Computed values

ruthenium boride Ru2B3 (No. 194) by PBEsol → DOS within ~0.4 eV of E_F 0.205 states/eV per atom
β-magnesium silver antimonide (No. 129) by HSE06 → DOS within ~0.4 eV of E_F 0.112 states/eV per atom
LaZnGa3 (P-1), neutral Zn vacancy, 30-atom cell by PBEsol → DOS within ~0.4 eV of E_F 0.339 states/eV per atom
Ca-Cu-Zn compound Ca2Cu3Zn (No. 69) by BEEF-vdW → DOS within ~0.4 eV of E_F 0.457 states/eV per atom